Relaxed structures from a DFT study of Mn on Si's site in SiC (P63mc); 4H polytype, quasi-cubic (k) Si site

They can include metastable forms, forms that only their symmetry keeps from distorting, and reference structures, such as a clean host or a free molecule. Many lattices were held, and may come from another functional.

A supercell with the defect (36 C, 1 Mn and 35 Si atoms, charge -1, net moment 4 μB), relaxed in r2SCAN:
72
Lattice="9.228 0 0 4.614 7.9917 0 0 0 10.0714" pbc="T T T"
Mn 0 0 0.026
C 4.614 2.664 1.888
C 7.693 2.663 1.89
C 10.764 2.663 1.89
C 6.152 5.331 1.89
C 9.228 5.328 1.882
C 12.304 5.331 1.89
C 7.688 7.991 1.89
C 10.769 7.991 1.89
C 0 0 2.044
Si 3.074 1.775 2.516
Si 6.155 1.775 2.516
Si 9.228 1.765 2.534
Si 4.614 4.443 2.516
Si 7.688 4.439 2.511
Si 10.768 4.439 2.511
Si 6.143 7.11 2.534
Si 9.229 7.106 2.511
Si 12.314 7.11 2.534
C 3.075 1.776 4.413
C 6.153 1.776 4.413
C 9.228 1.793 4.431
C 4.614 4.441 4.413
C 7.692 4.441 4.404
C 10.765 4.441 4.404
C 6.167 7.096 4.431
C 9.229 7.102 4.404
C 12.29 7.095 4.431
Si 0 0 5.027
Si 4.614 2.664 5.038
Si 7.693 2.67 5.038
Si 10.764 2.67 5.038
Si 6.159 5.328 5.038
Si 9.228 5.328 5.031
Si 12.298 5.327 5.038
Si 7.694 7.987 5.038
Si 10.763 7.987 5.038
C 0 0 6.918
C 4.614 2.664 6.927
C 7.688 2.672 6.915
C 10.768 2.672 6.915
C 6.158 5.323 6.915
C 9.228 5.328 6.919
C 12.299 5.323 6.915
C 7.698 7.99 6.915
C 10.759 7.99 6.915
Si 1.546 0.893 7.55
Si 7.682 0.893 7.55
Si 4.614 6.207 7.55
Si 4.615 0.886 7.563
Si 3.074 3.553 7.563
Si 6.154 3.554 7.563
Si 9.228 3.55 7.551
Si 7.688 6.217 7.551
Si 10.768 6.217 7.551
C 1.628 0.94 9.393
C 7.601 0.94 9.393
C 9.228 3.553 9.444
C 4.614 6.113 9.393
C 7.691 6.216 9.445
C 10.765 6.216 9.444
C 4.615 0.884 9.454
C 3.072 3.554 9.454
C 6.156 3.555 9.454
Si 3.068 0.004 10.069
Si 6.161 0.004 10.068
Si 1.537 2.654 10.068
Si 4.614 2.664 10.07
Si 7.691 2.655 10.069
Si 3.084 5.333 10.069
Si 6.144 5.334 10.068
Si 9.228 5.328 10.065

A supercell with the defect (128 C, 1 Mn and 127 Si atoms, charge -1, net moment 4 μB), relaxed in r2SCAN:
256
Lattice="12.304 0 0 6.152 10.6556 0 0 0 20.1428" pbc="T T T"
Mn 0.001 0.003 0.009
Si 6.153 -0.001 0
Si 9.239 0.012 0.008
Si 3.076 5.328 0
Si 9.228 5.328 0
Si 4.633 7.993 0.006
Si 13.851 7.996 0
C 4.606 2.659 1.886
C 7.686 2.662 1.889
C 10.757 2.669 1.892
C 13.829 2.654 1.881
C 6.149 5.325 1.888
C 9.227 5.328 1.891
C 12.301 5.326 1.888
C 15.374 5.323 1.89
C 7.689 7.981 1.891
C 10.763 7.99 1.887
C 13.84 7.99 1.89
C 16.911 7.985 1.898
C 9.212 10.649 1.881
C 12.296 10.653 1.89
C 15.371 10.653 1.899
C 18.42 10.637 2.021
Si 3.063 1.769 2.51
Si 6.147 1.775 2.514
Si 9.226 1.774 2.518
Si 12.287 1.761 2.52
Si 4.61 4.437 2.514
Si 7.689 4.439 2.515
Si 10.763 4.438 2.518
Si 13.837 4.43 2.512
Si 6.149 7.104 2.518
Si 9.224 7.103 2.518
Si 12.302 7.103 2.515
Si 15.379 7.1 2.519
Si 7.667 9.761 2.519
Si 10.754 9.768 2.512
Si 13.837 9.769 2.519
Si 16.908 9.762 2.541
C 3.071 1.774 4.411
C 6.15 1.776 4.412
C 9.226 1.774 4.417
C 12.3 1.786 4.427
C 4.612 4.439 4.412
C 7.689 4.44 4.413
C 10.764 4.442 4.415
C 13.84 4.438 4.411
C 6.149 7.104 4.417
C 9.228 7.103 4.415
C 12.302 7.103 4.412
C 15.375 7.099 4.416
C 7.695 9.761 4.426
C 10.762 9.768 4.411
C 13.835 9.767 4.416
C 16.896 9.756 4.441
Si 4.609 2.661 5.031
Si 7.688 2.662 5.034
Si 10.764 2.664 5.038
Si 13.836 2.662 5.036
Si 6.149 5.327 5.034
Si 9.226 5.327 5.034
Si 12.302 5.326 5.033
Si 15.376 5.324 5.033
Si 7.689 7.991 5.038
Si 10.763 7.991 5.033
Si 13.839 7.99 5.034
Si 16.91 7.987 5.044
Si 9.223 10.652 5.036
Si 12.299 10.654 5.033
Si 15.372 10.652 5.044
Si 18.448 10.652 5.025
C 3.075 0 6.926
C 6.148 0 6.924
C 9.221 0.001 6.932
C 1.537 2.663 6.927
C 4.611 2.662 6.923
C 7.687 2.663 6.924
C 10.762 2.664 6.928
C 3.074 5.325 6.924
C 6.15 5.325 6.924
C 9.225 5.326 6.925
C 12.302 5.327 6.923
C 4.611 7.986 6.932
C 7.688 7.988 6.928
C 10.764 7.991 6.923
C 13.84 7.99 6.925
C 18.452 10.654 6.923
Si 1.533 0.885 7.552
Si 4.61 0.887 7.554
Si 7.685 0.887 7.556
Si 10.763 0.886 7.554
Si 3.073 3.549 7.554
Si 6.149 3.55 7.553
Si 9.224 3.55 7.554
Si 12.301 3.549 7.553
Si 4.611 6.212 7.556
Si 7.687 6.213 7.554
Si 10.763 6.214 7.552
Si 13.84 6.214 7.553
Si 6.149 8.878 7.554
Si 9.225 8.878 7.553
Si 12.301 8.878 7.553
Si 15.377 8.878 7.556
C 1.535 0.886 9.447
C 4.612 0.886 9.448
C 7.686 0.887 9.45
C 10.763 0.886 9.448
C 3.074 3.55 9.448
C 6.149 3.55 9.448
C 9.224 3.55 9.448
C 12.301 3.55 9.447
C 4.612 6.212 9.45
C 7.687 6.213 9.448
C 10.763 6.214 9.446
C 13.84 6.214 9.447
C 6.15 8.877 9.448
C 9.226 8.877 9.447
C 12.302 8.878 9.447
C 15.377 8.877 9.45
Si 3.074 -0.001 10.07
Si 6.151 0 10.072
Si 9.227 0 10.072
Si 1.537 2.662 10.07
Si 4.613 2.663 10.072
Si 7.688 2.663 10.073
Si 10.764 2.663 10.071
Si 3.075 5.326 10.072
Si 6.151 5.326 10.073
Si 9.226 5.326 10.071
Si 12.303 5.327 10.07
Si 4.613 7.99 10.072
Si 7.689 7.99 10.071
Si 10.765 7.991 10.07
Si 13.841 7.991 10.071
Si 6.151 10.654 10.071
C 0.001 0 11.956
C 3.078 0 11.956
C 6.154 0.001 11.957
C 9.229 0.001 11.958
C 1.539 2.665 11.956
C 4.616 2.665 11.958
C 7.691 2.665 11.959
C 10.767 2.665 11.957
C 3.078 5.329 11.957
C 6.154 5.328 11.959
C 9.229 5.328 11.956
C 12.305 5.33 11.955
C 4.616 7.992 11.958
C 7.692 7.992 11.957
C 10.768 7.992 11.955
C 13.844 7.993 11.957
Si 3.079 1.778 12.589
Si 6.155 1.778 12.592
Si 9.231 1.778 12.591
Si 12.306 1.777 12.589
Si 4.617 4.441 12.592
Si 7.693 4.442 12.592
Si 10.769 4.443 12.588
Si 13.845 4.443 12.587
Si 6.155 7.105 12.591
Si 9.232 7.105 12.588
Si 12.308 7.106 12.589
Si 15.383 7.106 12.591
Si 7.692 9.769 12.589
Si 10.77 9.768 12.587
Si 13.845 9.769 12.591
Si 16.921 9.769 12.591
C 3.082 1.78 14.478
C 6.158 1.78 14.483
C 9.234 1.78 14.482
C 12.309 1.779 14.478
C 4.62 4.443 14.483
C 7.696 4.444 14.484
C 10.772 4.446 14.477
C 13.848 4.447 14.475
C 6.158 7.107 14.482
C 9.237 7.107 14.477
C 12.312 7.109 14.48
C 15.386 7.108 14.481
C 7.695 9.771 14.478
C 10.775 9.769 14.475
C 13.848 9.772 14.481
C 16.923 9.771 14.48
Si 0.003 0.002 15.112
Si 3.084 -0.001 15.1
Si 6.158 0.002 15.108
Si 9.234 0.003 15.111
Si 1.541 2.671 15.1
Si 4.617 2.666 15.109
Si 7.696 2.666 15.112
Si 10.772 2.67 15.105
Si 3.08 5.332 15.109
Si 6.157 5.332 15.112
Si 9.234 5.332 15.108
Si 12.31 5.332 15.106
Si 4.62 7.996 15.111
Si 7.698 7.994 15.105
Si 10.773 7.994 15.106
Si 13.849 7.996 15.11
C 0.006 0.003 16.996
C 6.159 0.002 16.993
C 9.235 0.004 16.992
C 4.617 2.665 16.994
C 7.695 2.667 16.997
C 10.772 2.676 16.981
C 13.845 2.677 16.973
C 3.081 5.332 16.993
C 6.157 5.331 16.997
C 9.234 5.331 16.991
C 12.31 5.334 16.991
C 4.62 7.995 16.991
C 7.704 7.99 16.981
C 10.775 7.994 16.991
C 13.851 7.997 16.995
C 9.241 10.652 16.973
Si 1.557 0.898 17.609
Si 4.615 0.886 17.625
Si 7.697 0.888 17.631
Si 10.77 0.906 17.636
Si 3.075 3.554 17.626
Si 6.154 3.553 17.629
Si 9.234 3.556 17.631
Si 12.307 3.555 17.62
Si 4.618 6.221 17.632
Si 7.697 6.218 17.631
Si 10.771 6.218 17.625
Si 13.847 6.22 17.626
Si 6.169 8.872 17.638
Si 9.232 8.88 17.62
Si 12.31 8.882 17.626
Si 15.392 8.886 17.631
C 1.628 0.942 19.438
C 4.623 0.882 19.518
C 7.683 0.886 19.522
C 10.678 0.973 19.491
C 6.148 3.549 19.52
C 3.076 3.562 19.519
C 9.22 3.571 19.522
C 12.3 3.56 19.512
C 4.608 6.208 19.523
C 7.704 6.197 19.521
C 10.768 6.216 19.518
C 13.843 6.219 19.52
C 6.18 8.757 19.489
C 9.233 8.871 19.512
C 12.308 8.878 19.52
C 15.389 8.883 19.524
Si 4.608 2.661 20.138
Si 7.692 2.666 20.14
Si 10.755 2.675 20.141
Si 13.835 2.656 20.126
Si 6.155 5.328 20.14
Si 12.306 5.329 20.139
Si 7.692 7.976 20.139
Si 10.768 7.992 20.139
Si 9.217 10.653 20.126

A supercell with the defect (36 C, 1 Mn and 35 Si atoms, charge -1, net moment 4 μB), relaxed in HSE06 with r2SCAN's correction to the forces for the k-mesh:
72
Lattice="9.2062 0 0 4.6031 7.9728 0 0 0 10.0483" pbc="T T T"
Si 3.06 0.001 0
Mn 13.8 7.966 0.023
C 1.534 2.657 1.886
C 4.605 2.657 1.884
C 7.677 2.655 1.884
C 3.07 5.319 1.883
C 6.138 5.319 1.884
C 9.207 5.315 1.877
C 7.673 7.971 1.887
C 10.746 7.971 1.883
C 0.009 0.003 2.051
Si 3.07 1.773 2.51
Si 6.145 1.772 2.509
Si 9.212 1.765 2.534
Si 4.607 4.435 2.509
Si 7.673 4.43 2.504
Si 10.747 4.432 2.505
Si 6.135 7.095 2.534
Si 9.212 7.091 2.505
Si 12.291 7.096 2.529
C 3.075 1.777 4.403
C 6.145 1.777 4.401
C 9.213 1.797 4.424
C 4.61 4.436 4.401
C 7.68 4.436 4.392
C 10.745 4.436 4.393
C 6.161 7.083 4.424
C 9.213 7.091 4.393
C 12.268 7.084 4.42
Si 0.005 0.004 5.013
Si 4.607 2.661 5.026
Si 7.677 2.668 5.025
Si 10.742 2.668 5.026
Si 6.147 5.317 5.026
Si 9.209 5.318 5.018
Si 12.272 5.317 5.024
Si 7.68 7.971 5.027
Si 10.74 7.971 5.024
C 4.604 2.657 6.912
C 7.669 2.666 6.897
C 10.743 2.665 6.9
C 6.143 5.308 6.898
C 9.205 5.314 6.903
C 12.268 5.308 6.896
C 4.603 7.972 6.901
C 7.68 7.971 6.9
C 10.732 7.97 6.896
Si 1.539 0.888 7.531
Si 4.601 0.881 7.545
Si 7.658 0.888 7.527
Si 3.064 3.542 7.546
Si 6.137 3.542 7.546
Si 9.203 3.538 7.534
Si 4.599 6.186 7.529
Si 7.667 6.199 7.534
Si 10.74 6.199 7.532
C 1.622 0.936 9.375
C 4.595 0.876 9.432
C 7.566 0.936 9.362
C 3.057 3.538 9.432
C 6.135 3.541 9.433
C 9.199 3.539 9.423
C 4.594 6.08 9.363
C 7.665 6.196 9.423
C 10.732 6.194 9.421
Si 6.142 0.001 10.041
Si 1.531 2.65 10.047
Si 7.667 2.647 10.043
Si 4.599 2.655 10.046
Si 3.072 5.316 10.041
Si 6.124 5.317 10.042
Si 9.202 5.313 10.04

A supercell with the defect (36 C, 1 Mn and 35 Si atoms, charge -1, net moment 4 μB), relaxed in PBEsol with r2SCAN's correction to the forces for the k-mesh:
72
Lattice="9.2371 0 0 4.6185 7.9995 0 0 0 10.0796" pbc="T T T"
Mn 0.004 0 0.031
Si 6.169 0.002 0.006
Si 7.7 2.66 0.001
Si 3.085 5.342 0.007
Si 6.156 5.339 -0.001
C 4.616 2.665 1.889
C 7.694 2.668 1.892
C 10.769 2.659 1.885
C 6.157 5.33 1.891
C 9.235 5.331 1.884
C 12.311 5.33 1.896
C 7.689 7.996 1.885
C 10.77 7.997 1.896
C 13.83 7.986 2.013
Si 3.075 1.775 2.513
Si 6.159 1.777 2.519
Si 9.231 1.768 2.522
Si 4.618 4.446 2.518
Si 7.697 4.445 2.516
Si 10.777 4.439 2.512
Si 6.145 7.114 2.521
Si 9.233 7.114 2.513
Si 12.312 7.11 2.535
C 3.084 1.783 4.412
C 6.164 1.783 4.417
C 9.242 1.794 4.423
C 10.781 4.449 4.407
C 4.624 4.451 4.416
C 7.705 4.452 4.409
C 6.172 7.112 4.422
C 9.242 7.115 4.407
C 12.303 7.106 4.434
Si 9.234 0.001 5.025
Si 4.62 2.669 5.042
Si 7.703 2.674 5.04
Si 10.777 2.674 5.037
Si 6.166 5.337 5.038
Si 9.241 5.337 5.036
Si 12.313 5.334 5.044
Si 7.703 7.999 5.036
Si 10.775 7.999 5.045
C 0.005 0.003 6.918
C 6.158 0.002 6.93
C 4.62 2.666 6.933
C 7.7 2.673 6.922
C 10.78 2.675 6.916
C 3.081 5.33 6.928
C 6.167 5.33 6.921
C 9.243 5.335 6.925
C 7.708 7.996 6.914
Si 1.551 0.892 7.553
Si 4.618 0.884 7.571
Si 7.7 0.892 7.563
Si 3.077 3.554 7.571
Si 6.159 3.555 7.567
Si 9.239 3.553 7.557
Si 4.625 6.22 7.558
Si 7.698 6.222 7.555
Si 10.781 6.222 7.563
C 1.615 0.926 9.387
C 7.63 0.926 9.429
C 4.62 6.144 9.424
C 7.698 6.215 9.45
C 4.62 0.878 9.463
C 3.072 3.558 9.464
C 6.155 3.553 9.46
C 9.233 3.554 9.451
C 10.774 6.218 9.457
Si 3.065 0.004 10.066
Si 1.535 2.647 10.066
Si 4.615 2.664 10.077
Si 9.238 5.332 10.073
